Computed values

Q: What does GGA-PBEsol give for Hf3GeN in Cmcm?
A: The bulk modulus is 182 GPa.

Task: estimate the the study of a defect (r2SCAN, against HSE06's band edges) result for the point defect Na<sub>In</sub> in In<sub>6</sub>MoO<sub>12</sub> in R-3.
Answer: defect formation energy for a midgap Fermi level, minimized over the allowed atomic chemical potentials 2.59 eV

Q: What does r2SCAN+rVV10 give for BaSn<sub>2</sub>Bi in Cm?
A: The degree of elongation of the equilibrium particle shape is 1.01, the flatness of the equilibrium crystal habit is 1.072, the relative area of the most exposed facet family in the Wulff construction is 20 %, the area-averaged γ of the equilibrium crystal shape (ECS) is 0.54 J m⁻², the nanoparticle formation energy (size 5 nm) is -0.407 eV per atom and the particle sphericity from the Wulff construction is 0.96.

Task: estimate the r2SCAN+rVV10 result for TiSe<sub>3</sub> in P2<sub>1</sub>/m.
Answer: mass per unit volume 5.44 g/cm3, energy relative to competing phases 11 meV/atom and atomisation energy per atom 4.22 eV per atom

Q: What does r2SCAN+rVV10 give for a (001)-oriented AgCu<sub>2</sub>PSe<sub>4</sub> surface in I-42m?
A: The specific surface energy is 0.45 J m⁻².

Q: What does r2SCAN+rVV10 give for RbPN<sub>2</sub> in I-42d?
A: The mean atomic volume is 13.0 Å^3/atom.

Q: What does r²SCAN give for Ce<sub>2</sub>Co<sub>12</sub>Ge<sub>7</sub> in P-6?
A: The shear modulus G is 52 GPa and the Young's modulus E is 139 GPa.

Task: estimate the r2SCAN+rVV10 result for Y<sub>4</sub>Cd<sub>3</sub>In in R-3m.
Answer: mean atomic volume 25.8 Å^3/atom